First-principles data

B3LYP-D4/C-PCM predicts that the first intermediate in the aqueous cleavage of the Si-N bond of Si(NHSiH3)(NH2)2-NHSiH3 (a cluster model of silicon nitride) by H3PO4 with H3O⁺ (3 further explicit waters, etchant at 1 mol/L, its parts already together, associative path; at this point: adduct) has a Si–N(leaving group) distance of 1.722 angstrom, a new Si–O bond length of 1.702 angstrom and a ∠(new ligand–central atom–leaving group) of 118 deg.

r2SCAN predicts that S on Zn's site in zinc-blende ZnS (F-43m) (charge +2, Cs symmetry, further mode above the host's phonon bands: the highest of 7 calculated, largest on an S with 4 Zn as neighbours) (remark: the structure may be metastable in r2SCAN; the ground state's spin is unsure; the defect has a further local mode, which wasn't calculated) has a mode frequency (harmonic) of 420 cm-1.